DFT results

## trisilylamine adsorbed on bare Cu(111), coverage 1.14 per nm², intact
r²SCAN+rVV10 results
slab deformation energy: 0.12 eV
adsorbate deformation energy: 2.06 eV
interaction energy of adsorbate and substrate frozen in their adsorbed geometries: -3.49 eV
nonlocal dispersion component of E_ads: -0.69 eV

## amorphous Al2O3 with 7.2 OH per 100 Å² of surface, reaction [C2H5O]* + Ru(EtCp)2 → EtCp* + [C2H5O]Ru(EtCp) (Ru(EtCp)2 = bis(ethylcyclopentadienyl)ruthenium) at a full inhibitor layer of ethanol (bound by EtOH + OH* → C2H5O* + H2O; 5.4 per nm²), 1.11 nm² surface unit cell
optB88-vdW//r²SCAN+rVV10 results
remark: not checked against measurements; from a constrained structure, not a true saddle; one patch of a glass that a learned potential made; the slab has a lower form
transition-state level, with the zero of energy at the separated reactants: 3.72 eV
activation barrier from the adsorbed state: 4.72 eV

## Hg11K3 in Immm, r2SCAN-relaxed structure, a < b < c
DFT-r2SCAN results
specific Sharvin conductance, (001) plane: 0.241 ×10¹⁵ S/m²
specific Sharvin conductance, (100) plane: 0.268 ×10¹⁵ S/m²
specific Sharvin conductance, (010) plane: 0.231 ×10¹⁵ S/m²
specific Sharvin conductance, (110) plane: 0.263 ×10¹⁵ S/m²
specific Sharvin conductance, (101) plane: 0.272 ×10¹⁵ S/m²
specific Sharvin conductance, (011) plane: 0.242 ×10¹⁵ S/m²

## SiH2CH3* ⟶ SiHCH3* + H* at the Si-terminated (011) facet of PtSi (lattice constants b < a < c)
RPBE//rev-vdW-DF2 results
Ea from the adsorbed reactant: 0.89 eV